NbSi2 (space group P6222), free-standing 1.1 nm thick (0001) film, 5 atomic layers
functional: r2SCAN
relaxed interlayer spacing (layers 1 and 2 from the top): 2.199 Å
relaxed interlayer spacing (layers 2 and 3 from the top): 2.206 Å
relaxed interlayer spacing (layers 3 and 4 from the top): 2.206 Å

AlCu₃ (space group Pmmn), free-standing (001) slab, 1.34 nm thick,, with the a axis shorter than b, 12 atomic layers, both faces Al/Cu-terminated and cut 0.77 Å above the next Cu layer
functional: r2SCAN
relaxed interlayer spacing (layers 1 and 2 from the top): 0.606 Å
relaxed interlayer spacing (layers 2 and 3 from the top): 1.558 Å
relaxed interlayer spacing (layers 3 and 4 from the top): 0.705 Å

Rh (space group Fm3̄m), free-standing (111) slab, 3.08 nm thick,, 14 atomic layers, with 8 O atoms/nm² adsorbed in an ordered layer on the top face
functional: r2SCAN
relaxed interlayer spacing (layers 1 and 2 from the top): 2.252 Å
relaxed interlayer spacing (layers 2 and 3 from the top): 2.184 Å
relaxed interlayer spacing (layers 3 and 4 from the top): 2.200 Å

Al₃Pd₂ (space group P3̄m1), free-standing (101̄0) slab, 0.44 nm thick,, 4 atomic layers, both faces Al-terminated
functional: r2SCAN
relaxed interlayer spacing (layers 1 and 2 from the top): 1.121 Å
relaxed interlayer spacing (layers 2 and 3 from the top): 1.250 Å
relaxed interlayer spacing (layers 3 and 4 from the top): 1.121 Å